{"formula": "PdRuV₆", "sg": "Pm3̄, No. 200", "case": "point defect Vac(Pd)⁰, 32-atom supercell, elemental reference states", "xc": "DFT-PBEsol", "defect formation energy [eV]": 4.08}
{"formula": "Cd₂O₇P₂", "sg": "P1̄, No. 2", "case": "point defect V(P)⁰ (site 1 of 2), 44-atom supercell, elemental reference states", "xc": "r2SCAN+D4", "remark": "doubtful: it includes the strain energy of another functional's geometry", "defect formation energy [eV]": 11.59}
{"formula": "Os₂Si₂U", "sg": "C2/m, No. 12", "case": "point defect V(Os)⁰, 30-atom supercell, elemental reference states", "xc": "SOGGA", "remark": "doubtful: it includes the strain energy of another functional's geometry", "defect formation energy [eV]": 1.90}
{"formula": "YScInN3", "sg": "P2/m", "case": "neutral In-on-Y antisite, 24-atom cell, from the pure elements", "xc": "DFT-HSE06", "remark": "doubtful: it includes the strain energy of another functional's geometry", "defect formation energy [eV]": 4.21}
{"formula": "Ba₂O₈SrV₂", "sg": "R3̄m, No. 166", "case": "point defect Vac(V)⁰, 26-atom supercell, elemental reference states", "xc": "DFT-r2SCAN", "remark": "doubtful: the cell's symmetry or starting geometry may have kept it from a lower structure", "defect formation energy [eV]": 14.17}
{"formula": "CuInPdRh", "sg": "F4̄3m, No. 216", "case": "point defect V(Pd)⁰, 32-atom supercell, elemental reference states", "xc": "DFT-HSE06", "remark": "doubtful: it includes the strain energy of another functional's geometry", "defect formation energy [eV]": 1.62}
{"formula": "Hf2STe3", "sg": "C2/m", "case": "neutral S vacancy, 36-atom cell, from the pure elements", "xc": "rVV10", "defect formation energy [eV]": 3.79}
{"formula": "PPt₃Sr", "sg": "Pm, No. 6", "case": "point defect Sr(Pt)⁰ (12-fold site), 30-atom supercell, elemental reference states", "xc": "DFT-HSE06", "remark": "doubtful: it includes the strain energy of another functional's geometry", "defect formation energy [eV]": 0.76}
{"formula": "La2Ir3PdAl4", "sg": "P-4m2", "case": "neutral Al-on-Pd antisite, 40-atom cell, from the pure elements", "xc": "DFT-PBEsol", "defect formation energy [eV]": 1.27}
{"formula": "SrAuBiSe3", "sg": "P21/m", "case": "neutral Bi vacancy, 24-atom cell, from the pure elements", "xc": "PET-MAD-S 1.6 (machine-learned potential)", "defect formation energy [eV]": 2.38}
{"formula": "Rh₆VZr", "sg": "P4/mmm, No. 123", "case": "point defect Vac(Zr)⁰, 32-atom supercell, elemental reference states", "xc": "DFT-PBEsol", "defect formation energy [eV]": 5.47}
{"formula": "Al₂Co₅Ir", "sg": "Amm2, No. 38", "case": "point defect V(Ir)⁰, 32-atom supercell, elemental reference states", "xc": "vdW-DF2", "remark": "doubtful: it includes the strain energy of another functional's geometry", "defect formation energy [eV]": 0.56}
{"formula": "P₃V₅", "sg": "P6₃/mcm, No. 193", "case": "point defect P(V)⁰ (8-fold site), 32-atom supercell, P-rich conditions", "xc": "DFT-HSE06", "remark": "doubtful: it includes the strain energy of another functional's geometry", "defect formation energy [eV]": 1.95}
{"formula": "Ir₄Mo₅Pt₂W", "sg": "Pmm2, No. 25", "case": "point defect Pt(Mo)⁰ (site 3 of 5), 48-atom supercell, elemental reference states", "xc": "DFT-PBEsol", "defect formation energy [eV]": 0.16}
{"formula": "NbPtGe", "sg": "P-6m2", "case": "neutral Pt-on-Ge antisite, 36-atom cell, from the pure elements", "xc": "DFT-r2SCAN", "defect formation energy [eV]": -1.00}
{"formula": "Al₈CuTi₃", "sg": "Imm2, No. 44", "case": "point defect V(Al)⁰ (site 7 of 8), 24-atom supercell, elemental reference states", "xc": "PET-OMat-S (machine-learned potential)", "defect formation energy [eV]": 1.77}
{"formula": "In3Al3P5As", "sg": "P1", "case": "neutral P vacancy (site 2 of 5), 24-atom cell, from the pure elements", "xc": "MS-B86bl", "remark": "doubtful: it includes the strain energy of another functional's geometry", "defect formation energy [eV]": 3.01}
{"formula": "BaMgAu", "sg": "P-6m2", "case": "neutral C interstitial, 24-atom cell, from the pure elements", "xc": "DFT-HSE06", "remark": "doubtful: it includes the strain energy of another functional's geometry", "defect formation energy [eV]": 2.05}
{"formula": "CTi₂V", "sg": "P6₃/mmc, No. 194", "case": "point defect Vac(C)⁰, 32-atom supercell, elemental reference states", "xc": "DFT-HSE06", "remark": "doubtful: it includes the strain energy of another functional's geometry", "defect formation energy [eV]": 1.89}
{"formula": "Ta2WMoSe8", "sg": "P1", "case": "neutral Mo-on-Se antisite (site 7 of 8), 24-atom cell, from the pure elements", "xc": "DFT-r2SCAN", "remark": "doubtful: it includes the strain energy of another functional's geometry", "defect formation energy [eV]": 3.96}
{"formula": "Ba3MnSn2O9", "sg": "P-3m1", "case": "neutral Sn vacancy, 30-atom cell, from the pure elements", "xc": "DFT-HSE06", "remark": "doubtful: it includes the strain energy of another functional's geometry", "defect formation energy [eV]": 10.28}
{"formula": "Au₂Sc₂Zn₃", "sg": "C2/m, No. 12", "case": "point defect Znᵢ⁰, 28-atom supercell, elemental reference states", "xc": "DFT-HSE06", "remark": "doubtful: it includes the strain energy of another functional's geometry", "defect formation energy [eV]": 0.73}
{"formula": "CaLa2Zn", "sg": "P4mm", "case": "neutral Zn vacancy, 32-atom cell, from the pure elements", "xc": "DFT-r2SCAN", "remark": "doubtful", "defect formation energy [eV]": 0.84}
{"formula": "Al₃Co", "sg": "Cmcm, No. 63", "case": "point defect Al(Co)⁰, 24-atom supercell, Al-rich conditions", "xc": "DFT-PBEsol", "defect formation energy [eV]": 0.78}
{"formula": "Sc14HfTi", "sg": "Amm2", "case": "neutral Sc vacancy (site 1 of 7), 32-atom cell, from the pure elements", "xc": "r2SCAN+SOC", "defect formation energy [eV]": 1.92}
{"formula": "InGa7Te2Se6", "sg": "P1", "case": "neutral Se-on-Te antisite (next to 1 Ga and 2 In), 32-atom cell, from the pure elements", "xc": "PBEsol+D3(BJ)", "remark": "doubtful: it includes the strain energy of another functional's geometry", "defect formation energy [eV]": -0.57}
{"formula": "In₅IrZr", "sg": "P4/mmm, No. 123", "case": "point defect V(In)⁰ (12-fold site), 28-atom supercell, elemental reference states", "xc": "MACE-MPA-0 (machine-learned potential)", "defect formation energy [eV]": 0.70}
{"formula": "Zr6Sn2O", "sg": "P4/mnc", "case": "neutral Sn-on-Zr antisite (14-fold site), 36-atom cell, from the pure elements", "xc": "DFT-PBEsol", "defect formation energy [eV]": 0.90}
{"formula": "Al₅Ir", "sg": "I4/mcm, No. 140", "case": "point defect V(Ir)⁰, 48-atom supercell, Al-rich conditions", "xc": "PET-OMAD-S (machine-learned potential)", "defect formation energy [eV]": 1.63}
{"formula": "FeMoV₂", "sg": "P4/mmm, No. 123", "case": "point defect Vac(Mo)⁰, 32-atom supercell, elemental reference states", "xc": "DFT-HSE06", "remark": "doubtful: it includes the strain energy of another functional's geometry", "defect formation energy [eV]": 3.11}
{"formula": "Ni₃Sb", "sg": "Pm3̄n, No. 223", "case": "point defect V(Sb)⁰, 32-atom supercell, Sb-rich conditions", "xc": "DFT-HSE06", "remark": "doubtful: it includes the strain energy of another functional's geometry", "defect formation energy [eV]": 4.57}
{"formula": "BiHf₂Pt₉", "sg": "P4/mmm, No. 123", "case": "point defect V(Hf)⁰, 24-atom supercell, elemental reference states", "xc": "optPBE-vdW", "remark": "doubtful: it includes the strain energy of another functional's geometry", "defect formation energy [eV]": 4.19}